Formula & Case & Functional & Remark & Result \\
\hline
polar orthorhombic (Pca21) Hf0.5Zr0.5O2 with uncompensated vacancies on 3.12% of the O sites & (111) film at +2% biaxial strain, one quasi-random Hf16Zr16O62 cell, single domain, axis 1 the long one and 3 along the polarization as counted from fluorite & r2SCAN+rVV10 & not checked against measurements & clamped-film piezoelectric coefficient d33,f along the film normal -1.68 pm/V \\
monoclinic (P21/c) HfO2 with Y on 6.25% of the cation sites and Ta on 6.25% of the cation sites & clamped to the polar phase's (001) plane at 0% biaxial strain, in its own lowest orientation, one quasi-random Hf28Y2Ta2O64 cell & r2SCAN+rVV10 & - & mean q_B(Y) 2.23 e; mean q_B(Hf) 2.72 e; mean q_B(Ta) 3.04 e; mean q_B(O) -1.36 e \\